Computed values

r2SCAN+U+rVV10 run on K2NiI2Br2 (space group Fmmm) finished: hole effective mass along the b axis = 0.52 m_0, hole effective mass along the c axis = 0.92 m_0